Computed values

When PdAu2Sn4 (R-3m) is calculated with r²SCAN, the lowest optical phonon at the zone centre (negative if imaginary) is 19.75 cm⁻¹.
When BeCu2 (I4/mmm, no. 139) is calculated with LAK (remark: doubtful), the mean Fermi velocity is 9.996 10⁵ m/s.
When MgPbGeO4 (Pmc2_1, no. 26) is calculated with r²SCAN, the volume is 12.9 Å³ per atom.
When TiIrAl5 (P4/mmm) is calculated with mBEEF, the density of states within about 0.2 eV of the Fermi level is 0.404 states/eV per atom.
When ZrInZn2 (P4/mmm, no. 123) is calculated with HSE06 (remark: doubtful), the mean Fermi velocity is 6.854 10⁵ m/s.
We ran HSE06 on YRu2P2 (I4/mmm) and found that its lowest optical phonon at the zone centre (negative if imaginary) is 108.2 cm⁻¹.
We ran r²SCAN on Na3TaS2Se2 (Fmm2) (remark: without LO-TO splitting) and found that its top optical phonon is 433 cm⁻¹.
When KAgF6 (R-3m) (at 1.5 GPa) is calculated with r²SCAN, the lattice constant c is 7.035 Å, the density is 3.859 g/cm³, the mean distance to the nearest neighbour is 2.000 Å, the shortest distance from Ag to its first shell of neighbours is 1.888 Å and the longest distance from Ag to its first shell of neighbours is 1.888 Å.